Simulation summary

## intermediate formed when Pt(CH2CHCH2)2 undergoes gas-phase ligand exchange with AlH3 to yield PtH(CH2CHCH2) and AlH2(CH2CHCH2), S = 0, new bonds formed and old bonds not yet broken
ωB97X-D3(BJ) results
d(Al–C) for the bond formed by the reaction: 2.03 Å
MBO of the Al–C bond that forms in the reaction: 0.90

## Al(CH3)2(NH2) + NH3 → Al(CH3)(NH2)2 + CH4 (gas-phase protonolysis)
ωB97X-D3(BJ) results
distance between the Al and C atoms of the reacting bond in the first reactant: 1.95 Å
Al-C Mayer BO (reacting bond, reactant 1): 1.07
Hirshfeld charge of Al in the first reactant: 0.58 e
H–N interatomic distance for the bond undergoing reaction in the second reactant: 1.01 Å
Mayer's bond order for the reacting hydrogen-nitrogen bond in the second-listed reactant: 1.00

## the transition state of the gas-phase protolysis Al(CH3CH(CH3)O)(CH3)2 + CH3CH2OH → Al(CH3CH(CH3)O)(CH3CH2O)(CH3) + CH4, singlet path
ωB97X-D3(BJ) results
breaking Al–C bond length: 2.14 Å
Mayer bond index of the breaking Al···C bond: 0.67
breaking H–O bond length: 1.19 Å
Mayer bond index of the breaking H···O bond: 0.45
distance between the Al and O atoms of the bond being made: 1.86 Å
Mayer bond order of the incipient Al···O bond: 0.64

## AlH(C2H5)(CH3) + Zn(C2H5)2 → AlH(C2H5)2 + Zn(C2H5)(CH3) (gas-phase ligand exchange)
ωB97X-D3(BJ) results
newly formed Al–C bond distance in product 1: 1.96 Å
Al-C Mayer BO (bond formed, product 1): 1.03
charge on Al in the first product from Hirshfeld population analysis: 0.54 e
length of the newly formed Zn–C bond in the second product: 1.94 Å
Mayer bond order of the second product's new zinc–carbon bond: 1.01
Hirshfeld charge on Zn in the second product: 0.48 e